Computed values

Compound  Symmetry  System  Functional  Remark  Hole mass (harmonic mean over directions) [m_e]
rhombohedral ordered Sc0.5In0.5N  R3m  -  vdW-DF-cx  -  0.903
SiS2  P3221  -  DFT (LDA)  doubtful  2.374
half-Heusler HfPtGe  -  -  DFT-PBE  -  0.324
tetragonal Cd1 K1 P1  P4/nmm  -  WC  doubtful  0.513
rhombohedral C1 Cd1 S3  R-3c  -  mBJ  -  1.118
RbKF2  P4/mmm  -  rSCAN  doubtful  2.462
tetragonal C2 Ca1  I4/mmm  at 5 GPa  SCAN  doubtful  2.080
tetragonal Al1 As2 Ga2 P1  I-4m2  -  rSCAN  -  0.202